Computed values

orthorhombic lanthanum sesquiselenide (La2Se3) [Pnma, No. 62] was studied in r²SCAN+rVV10, where its ρ_calc equals 6.10 g/cm³, its energy relative to competing phases equals -68 meV per atom and its E_coh per atom equals 5.67 eV/atom. In the lab, La2Se3 (I-43d) shows a density of 6.32 g/cm³ and a cohesive energy of 5.11 eV per atom (heats of formation).